Simulation summary

Task: estimate the LAK + defect scattering theory result for the vacancy–N complex (Vac_Al–N_i) in Al6Re [Cmcm, no. 63] (vacancy on the 8f Al site, in another hole beside the vacant site) (remark: not checked against measurements; only the initial slope, as a whole at.% may add far less).
Answer: direction-averaged residual resistivity per atomic percent in the dilute limit 99.3 μΩ cm per at.%